DFT results

Calculations on Au5Cu (space group P4/mmm) with SOGGA yield a volume of 16 Å³/atom.